Calculated properties

| Compound | Space group | Case | observed | Theory | Remark | Electron effective mass [electron masses] |
|---|---|---|---|---|---|---|
| Na3Ni2TaO6 | C2/m | - | - | r2SCAN+U+rVV10, without spin-orbit coupling, over all directions | - | 3.33 |
| hexagonal Dy(OH)3 | P63/m | - | - | r2SCAN+rVV10, without spin-orbit coupling, over all directions | - | 0.59 |
| Nd2Ge3O9 | P-1 | carriers: electrons | - | HSE06 with spin-orbit coupling where it matters, over all directions | without spin-orbit coupling | 0.43 |
| Ag3BiF6 | P21/c | - | - | r2SCAN+rVV10 | - | 2.16 |
| Dy3CdO2(BH4)2Br4F | P3 | - | - | r2SCAN+rVV10, without spin-orbit coupling, over all directions | - | 0.63 |
| MgTiSnO2(AsO4)2 | P-1 | - | - | r2SCAN+rVV10, without spin-orbit coupling, over all directions | - | 3.64 |
| NiAs-type baria | P63/mmc | - | BaO (phase not stated): electron mass 0.59 m_e (600 K, Hall mobility) | r2SCAN, without spin-orbit coupling, over all directions | - | 0.58 |
| YAgGe2Se4 | Fmm2 | - | - | r2SCAN, without spin-orbit coupling, over all directions | - | 0.19 |
| Li3SbAs2O9 | P-3 | - | - | r2SCAN+rVV10 | - | 0.63 |
| InAlO3 | P63/mmc | carriers: electrons | - | HSE06 with spin-orbit coupling where it matters, over all directions | - | 0.30 |
| Li3TlF6 | P21/c | - | - | r2SCAN+rVV10 | - | 0.92 |
| KTb2I7 | C2/m | - | - | r2SCAN+rVV10 | - | 4.00 |
| gallium oxide hydroxide | P63mc | - | - | r2SCAN+rVV10 | - | 0.33 |